With r2SCAN, we obtain for an O atom (bonded to 3 In and 1 Zn; 3.81 Å from the defect) at an O vacancy holding one H (charge -1; as H on metal; the missing O was bonded to 4 In; nearest metals In at 1.9 Å, In at 2.0 Å, In at 2.5 Å, In at 2.7 Å and Ga at 3.6 Å) in amorphous InGaZnO4 of low density (5.53 g/cm³) (remark: not checked against measurements; a learned potential made the glass; metals trap two of the electrons, and in HSE06 such forms are almost never as stable as charge +1; includes a lasting rearrangement of the glass; without the cell's charged background, about 0.2 eV higher per unit of positive charge; with the core hole its sign may differ) an initial-state contribution to the O 1s binding energy shift from the average over O atoms in the defect-free film of 0.72 eV and a change in the atom's initial-state O 1s binding energy on introducing the defect of 0.32 eV.